{"compound": "triclinic MnCu4Si2S7", "space_group": "P1, triclinic", "method": "r²SCAN+rVV10", "largest on-site spin moment [Bohr magnetons]": 4.282}
{"compound": "Sr4RuFeO8", "space_group": "Cmmm", "method": "r2SCAN meta-GGA", "unit-cell parameter a [Å]": 5.544, "unit-cell parameter b [Å]": 12.50, "unit-cell parameter c [Å]": 5.544}
{"compound": "tetragonal PbSr4S5(100)", "space_group": "I4/mmm, tetragonal", "system": "film thickness 8.4 Å", "method": "r2SCAN meta-GGA", "ionization potential (IP) [eV]": 4.5}
{"compound": "monoclinic AlB3N2P2", "space_group": "Cm, monoclinic", "system": "2D slab, 1-layer-thick film", "method": "rev-vdW-DF2", "ΔHf [eV/atom]": -0.3}
{"compound": "tetragonal Sn3Y5(101)", "space_group": "I4/mcm, tetragonal", "system": "film thickness 10.8 Å", "method": "HSE06 hybrid DFT", "remark": "doubtful: it includes the strain energy of another functional's geometry", "surface energy [J/m^2]": 1.0}
{"compound": "monoclinic Tl5LaS4(100)", "space_group": "C2/m, monoclinic", "system": "film thickness 16.6 Å", "method": "r2SCAN meta-GGA", "CBM depth below vacuum [eV]": 3.6}
{"compound": "triclinic W4Ta2PS9Se2", "space_group": "P1, triclinic", "system": "dopants on mutually distant sites", "method": "DFT-LDA", "density of states within about 0.4 eV of the Fermi energy [states/eV per atom]": 0.450}
{"compound": "orthorhombic GaIn5P5Sb", "space_group": "Pmm2, orthorhombic", "system": "neutral V_{In} (site 2 of 5), simulation box of 24 atoms", "method": "r2SCAN meta-GGA", "calculated occupied-unoccupied gap [eV]": 0.000}
{"compound": "HgZnTe2", "space_group": "I-42d", "system": "Sb substituting for Te, 1 in 16", "method": "HSE06 hybrid DFT", "substitution energy [eV]": 1.6}
{"compound": "monoclinic AgLa2P2O", "space_group": "C2/m, monoclinic", "system": "Cd_{Ag}, sublattice concentration 1/6", "method": "r²SCAN+SOC", "substitution energy [eV]": 0.5}
{"compound": "tetragonal FeMnCs2C6N6", "space_group": "I4/mmm, tetragonal", "system": "P_{C}, sublattice concentration 1/12", "method": "rMS-RPBEl", "density of states within about 0.4 eV of the Fermi energy [states/eV per atom]": 0.075, "degree of spin polarisation around EF [%]": -32.83, "total magnetic moment per cell [Bohr magnetons]": 1, "largest on-site spin moment [Bohr magnetons]": 0.913}
{"compound": "cadmium chloride (CdCl2)", "system": "neutral V_{Cl} in a sheet, simulation box of 36 atoms", "method": "HSE06 hybrid DFT", "remark": "doubtful", "CBM depth below vacuum [eV]": 4.8}
{"compound": "orthorhombic Al3Co3NbTa2Li3", "space_group": "Imm2, orthorhombic", "method": "DFT (PBEsol)", "remark": "doubtful", "directionally averaged hole effective mass (harmonic mean) [m_0]": 0.419}
{"compound": "TiHf2NbO8", "space_group": "Cmmm", "system": "neutral O vacancy (next to 2 Hf and 1 Nb), 24-atom cell", "method": "r²SCANh", "remark": "doubtful: the cell's symmetry or starting geometry may have kept it from a lower structure", "calculated widest band gap in the vicinity of the Fermi level [eV]": 2.161, "calculated occupied-unoccupied gap [eV]": 0.261, "largest on-site spin moment [Bohr magnetons]": 0.521}
{"compound": "titanium dioxide-II", "system": "Gd_{Ti}, sublattice concentration 1/8", "method": "HSE06 hybrid DFT", "remark": "doubtful: it includes the strain energy of another functional's geometry", "substitution energy [eV]": 2.9}
{"compound": "rhombohedral InTi3S6", "space_group": "R-3, rhombohedral", "system": "neutral Ti_{i}, 40-atom supercell, elemental reference states", "method": "HSE06 hybrid DFT", "remark": "doubtful: it includes the strain energy of another functional's geometry", "formation energy [eV]": -0.6}